Computed values

When Ca2Al2Sn2O9 (space group Pbcn) is calculated with MPB, on r²SCAN with the gap of HSE06, the short-wavelength limit of anomalous group-velocity dispersion in a waveguide is 622 nm.